First-principles data

diamond (C), nearest-neighbor Be_C–Mg_C pair, charge -1, spin 1/2, about Cs symmetry, nucleus: C with 4 C at 1.53 to 1.55 Å, 2.37 Å from the atom with the most spin | HSE06 | A_iso(¹³C): 25.8 MHz | axial component b of the carbon-13 hyperfine tensor (A∥ = a + 2b): 4.29 MHz | Voronoi spin population of the atom: 0.032 electrons | s-orbital spin population in the atom's PAW sphere: 0.004 electrons | p contribution to the site's PAW-sphere spin magnetisation: 0.021 electrons